Computed values

Cs2Au (space group Cmcm)
functional: r2SCAN
current spin polarisation (positive for majority spin): 0.0 %

tetragonal BaMgGa (space group P4/nmm, #129)
functional: r2SCAN
current spin polarisation (positive for majority spin): 0.0 %
minimum plasma energy ħω_p over all directions: 0.94 eV
maximum directional plasma frequency ω_p,max: 3.92 eV
ρ × λ: 20.9 10⁻¹⁶ Ω m²
ρ × λ (best axis): 14.4 10⁻¹⁶ Ω m²
resistivity scaling figure of merit ρ_0 × λ (worst axis): 232.8 10⁻¹⁶ Ω m²

ZrSiTe (space group P4/nmm)
functional: r2SCAN+rVV10
current spin polarisation (positive for majority spin): 0.0 %
rms group velocity of electrons at the Fermi energy: 7.03 10⁵ m/s
minimum plasma energy ħω_p over all directions: 1.37 eV
ρ × λ: 31.2 10⁻¹⁶ Ω m²
ρ × λ (best axis): 22.6 10⁻¹⁶ Ω m²
resistivity scaling figure of merit ρ_0 × λ (worst axis): 128.2 10⁻¹⁶ Ω m²

NaBiNb2S4 (space group R-3m)
functional: r2SCAN+rVV10
current spin polarisation (positive for majority spin): 0.0 %

Hf2CS MAX phase
functional: r2SCAN
current spin polarisation (positive for majority spin): 0.0 %

monoclinic Ti3Ni16Ru4P6 (space group Cm, #8)
functional: r2SCAN
current spin polarisation (positive for majority spin): 0.0 %
minimum plasma energy ħω_p over all directions: 0.85 eV
maximum directional plasma frequency ω_p,max: 1.20 eV
ρ × λ: 47.5 10⁻¹⁶ Ω m²
ρ × λ (best axis): 38.1 10⁻¹⁶ Ω m²
resistivity scaling figure of merit ρ_0 × λ (worst axis): 70.9 10⁻¹⁶ Ω m²

tetragonal ZrCuSiAs (space group P4/nmm, #129)
functional: r2SCAN
current spin polarisation (positive for majority spin): 0.0 %

Pa3Ni6Ga5 (space group Immm)
functional: r2SCAN
current spin polarisation (positive for majority spin): 0.0 %
minimum plasma energy ħω_p over all directions: 2.30 eV
maximum directional plasma frequency ω_p,max: 3.42 eV
ρ × λ: 17.9 10⁻¹⁶ Ω m²
ρ × λ (best axis): 14.5 10⁻¹⁶ Ω m²
resistivity scaling figure of merit ρ_0 × λ (worst axis): 26.2 10⁻¹⁶ Ω m²

trigonal InNb6Se2S6 (space group P-3, #147)
functional: r2SCAN+rVV10
current spin polarisation (positive for majority spin): 0.0 %
rms group velocity of electrons at the Fermi energy: 4.89 10⁵ m/s
minimum plasma energy ħω_p over all directions: 0.38 eV
ρ × λ: 40.1 10⁻¹⁶ Ω m²
ρ × λ (best axis): 13.6 10⁻¹⁶ Ω m²
maximum directional plasma frequency ω_p,max: 4.29 eV

rhombohedral Pr2Pt2Te (space group R-3m, #166)
functional: r2SCAN+rVV10
current spin polarisation (positive for majority spin): 0.0 %
rms group velocity of electrons at the Fermi energy: 3.00 10⁵ m/s
minimum plasma energy ħω_p over all directions: 0.51 eV
ρ × λ: 634.9 10⁻¹⁶ Ω m²
ρ × λ (best axis): 511.8 10⁻¹⁶ Ω m²
resistivity scaling figure of merit ρ_0 × λ (worst axis): 721.6 10⁻¹⁶ Ω m²

SrGa3 (space group I41/amd)
functional: r2SCAN+rVV10
current spin polarisation (positive for majority spin): 0.0 %
rms group velocity of electrons at the Fermi energy: 6.45 10⁵ m/s
minimum plasma energy ħω_p over all directions: 1.36 eV
ρ × λ: 25.3 10⁻¹⁶ Ω m²
ρ × λ (best axis): 18.0 10⁻¹⁶ Ω m²
resistivity scaling figure of merit ρ_0 × λ (worst axis): 137.9 10⁻¹⁶ Ω m²

hexagonal CsPd4Bi5 (space group P-6m2, #187)
functional: r2SCAN+rVV10
current spin polarisation (positive for majority spin): 0.0 %
rms group velocity of electrons at the Fermi energy: 6.12 10⁵ m/s
minimum plasma energy ħω_p over all directions: 1.37 eV
ρ × λ: 22.3 10⁻¹⁶ Ω m²
ρ × λ (best axis): 15.6 10⁻¹⁶ Ω m²
resistivity scaling figure of merit ρ_0 × λ (worst axis): 149.7 10⁻¹⁶ Ω m²

tetragonal Ta2NbO3 (space group P4/mmm, #123)
functional: r2SCAN
current spin polarisation (positive for majority spin): 0.0 %
minimum plasma energy ħω_p over all directions: 5.09 eV
maximum directional plasma frequency ω_p,max: 5.36 eV
ρ × λ: 12.6 10⁻¹⁶ Ω m²
ρ × λ (best axis): 12.4 10⁻¹⁶ Ω m²
resistivity scaling figure of merit ρ_0 × λ (worst axis): 13.0 10⁻¹⁶ Ω m²

monoclinic La3Ac3B2N7 (space group Cm, #8)
functional: r2SCAN+rVV10
current spin polarisation (positive for majority spin): 0.0 %
rms group velocity of electrons at the Fermi energy: 4.93 10⁵ m/s
minimum plasma energy ħω_p over all directions: 1.08 eV
ρ × λ: 82.9 10⁻¹⁶ Ω m²
ρ × λ (best axis): 44.6 10⁻¹⁶ Ω m²
resistivity scaling figure of merit ρ_0 × λ (worst axis): 198.7 10⁻¹⁶ Ω m²

cubic NiIrBe2 (space group Fm-3m, #225)
functional: r2SCAN
current spin polarisation (positive for majority spin): 0.0 %
minimum plasma energy ħω_p over all directions: 7.17 eV
maximum directional plasma frequency ω_p,max: 7.17 eV
ρ × λ: 8.9 10⁻¹⁶ Ω m²
ρ × λ (best axis): 8.9 10⁻¹⁶ Ω m²
resistivity scaling figure of merit ρ_0 × λ (worst axis): 8.9 10⁻¹⁶ Ω m²

orthorhombic PaRuGa2 (space group Cmcm, #63)
functional: r2SCAN
current spin polarisation (positive for majority spin): 0.0 %

CrB-type vanadium monoboride
functional: r2SCAN
current spin polarisation (positive for majority spin): 0.0 %

monoclinic La2SiCl2 (space group C2/m, #12)
functional: r2SCAN+rVV10
current spin polarisation (positive for majority spin): 0.0 %
rms group velocity of electrons at the Fermi energy: 3.48 10⁵ m/s
minimum plasma energy ħω_p over all directions: 0.62 eV
ρ × λ: 51.1 10⁻¹⁶ Ω m²
ρ × λ (best axis): 21.8 10⁻¹⁶ Ω m²
resistivity scaling figure of merit ρ_0 × λ (worst axis): 204.6 10⁻¹⁶ Ω m²

cubic ordered Hf0.5Ti0.5Re (space group Fm-3m, #225)
functional: PBE
current spin polarisation (positive for majority spin): 0.0 %

rhombohedral Li4ZnSi2 (space group R-3m, #166)
functional: r2SCAN+rVV10
current spin polarisation (positive for majority spin): 0.0 %
rms group velocity of electrons at the Fermi energy: 7.79 10⁵ m/s
ρ × λ: 39.0 10⁻¹⁶ Ω m²
ρ × λ (best axis): 26.2 10⁻¹⁶ Ω m²
maximum directional plasma frequency ω_p,max: 3.86 eV
plasma frequency anisotropy (ω_p,max − ω_p,min): 3.38 eV

La3Cu4P4O2 (space group I4/mmm)
functional: r2SCAN
current spin polarisation (positive for majority spin): 0.0 %
minimum plasma energy ħω_p over all directions: 0.97 eV
maximum directional plasma frequency ω_p,max: 3.22 eV
ρ × λ: 33.5 10⁻¹⁶ Ω m²
ρ × λ (best axis): 24.4 10⁻¹⁶ Ω m²
resistivity scaling figure of merit ρ_0 × λ (worst axis): 132.9 10⁻¹⁶ Ω m²

Nb4NiB (space group P4/mcc)
functional: r2SCAN+rVV10
current spin polarisation (positive for majority spin): 0.0 %
rms group velocity of electrons at the Fermi energy: 2.68 10⁵ m/s
minimum plasma energy ħω_p over all directions: 2.14 eV
ρ × λ: 22.1 10⁻¹⁶ Ω m²
ρ × λ (best axis): 14.7 10⁻¹⁶ Ω m²
resistivity scaling figure of merit ρ_0 × λ (worst axis): 29.7 10⁻¹⁶ Ω m²

tetragonal BaCu3Te3 (space group P4/nmm, #129)
functional: r2SCAN
current spin polarisation (positive for majority spin): 0.0 %
minimum plasma energy ħω_p over all directions: 0.41 eV
maximum directional plasma frequency ω_p,max: 4.31 eV
ρ × λ: 50.6 10⁻¹⁶ Ω m²
ρ × λ (best axis): 34.2 10⁻¹⁶ Ω m²
Fermi velocity v_F: 11.27 10⁵ m/s

rhombohedral CsPt3TlPb3 (space group R-3m, #166)
functional: r2SCAN
current spin polarisation (positive for majority spin): 0.0 %
minimum plasma energy ħω_p over all directions: 1.08 eV
maximum directional plasma frequency ω_p,max: 3.24 eV
ρ × λ: 28.4 10⁻¹⁶ Ω m²
ρ × λ (best axis): 20.4 10⁻¹⁶ Ω m²
resistivity scaling figure of merit ρ_0 × λ (worst axis): 129.1 10⁻¹⁶ Ω m²

orthorhombic VWP (space group Pnma, #62)
functional: r2SCAN
current spin polarisation (positive for majority spin): 0.0 %
minimum plasma energy ħω_p over all directions: 2.89 eV
maximum directional plasma frequency ω_p,max: 3.91 eV
ρ × λ: 13.4 10⁻¹⁶ Ω m²
ρ × λ (best axis): 10.2 10⁻¹⁶ Ω m²
resistivity scaling figure of merit ρ_0 × λ (worst axis): 18.8 10⁻¹⁶ Ω m²

rhombohedral Nb2PTe2 (space group R-3m, #166)
functional: r2SCAN+rVV10
current spin polarisation (positive for majority spin): 0.0 %
rms group velocity of electrons at the Fermi energy: 4.98 10⁵ m/s
minimum plasma energy ħω_p over all directions: 0.70 eV
ρ × λ: 22.0 10⁻¹⁶ Ω m²
ρ × λ (best axis): 14.9 10⁻¹⁶ Ω m²
resistivity scaling figure of merit ρ_0 × λ (worst axis): 457.1 10⁻¹⁶ Ω m²

hexagonal Na6SnSb (space group P-6m2, #187)
functional: r2SCAN
current spin polarisation (positive for majority spin): 0.0 %
minimum plasma energy ħω_p over all directions: 0.45 eV
maximum directional plasma frequency ω_p,max: 2.67 eV
ρ × λ: 42.7 10⁻¹⁶ Ω m²
ρ × λ (best axis): 29.1 10⁻¹⁶ Ω m²
resistivity scaling figure of merit ρ_0 × λ (worst axis): 616.8 10⁻¹⁶ Ω m²

orthorhombic Pa3Co4Ni2Ga5 (space group Immm, #71)
functional: r2SCAN
current spin polarisation (positive for majority spin): 0.0 %
minimum plasma energy ħω_p over all directions: 1.71 eV
maximum directional plasma frequency ω_p,max: 3.85 eV
ρ × λ: 17.2 10⁻¹⁶ Ω m²
ρ × λ (best axis): 9.2 10⁻¹⁶ Ω m²
resistivity scaling figure of merit ρ_0 × λ (worst axis): 38.6 10⁻¹⁶ Ω m²

antiperovskite Sc3AlC (space group Pm-3m, #221)
functional: r2SCAN
current spin polarisation (positive for majority spin): 0.0 %

trigonal Y3RuAs2 (space group P-3m1, #164)
functional: r2SCAN
current spin polarisation (positive for majority spin): 0.0 %
minimum plasma energy ħω_p over all directions: 1.46 eV
maximum directional plasma frequency ω_p,max: 2.12 eV
ρ × λ: 50.0 10⁻¹⁶ Ω m²
ρ × λ (best axis): 40.1 10⁻¹⁶ Ω m²
resistivity scaling figure of merit ρ_0 × λ (worst axis): 97.9 10⁻¹⁶ Ω m²

Zr2P3S (space group P4mm)
functional: PBEsol
current spin polarisation (positive for majority spin): 0.0 %
plasma frequency anisotropy (ω_p,max − ω_p,min): 4.37 eV

hexagonal Zr3O (space group P6_322, #182)
functional: r2SCAN+rVV10
current spin polarisation (positive for majority spin): 0.0 %
rms group velocity of electrons at the Fermi energy: 2.32 10⁵ m/s
minimum plasma energy ħω_p over all directions: 1.87 eV
ρ × λ: 21.4 10⁻¹⁶ Ω m²
ρ × λ (best axis): 11.7 10⁻¹⁶ Ω m²
resistivity scaling figure of merit ρ_0 × λ (worst axis): 36.5 10⁻¹⁶ Ω m²